Computed values

compound, system, method, remark, average BEC of B along a [e], average Z*bb(B) [e], average Born effective charge of B along the c axis [e], average BEC of Ti along a [e], average Z*bb(Ti) [e], average Born effective charge of Ti along the c axis [e]
anatase TiO₂ supercell of 12 formula units with 2 Ti replaced by B and 1 O vacancy, "lowest arrangement found, stress-free, space group P1, the ideal anatase cell's axes a ≤ b", PBEsol on r2SCAN+rVV10 geometries, not checked against measurements, 3.01, 2.79, 2.84, 6.01, 5.91, 5.32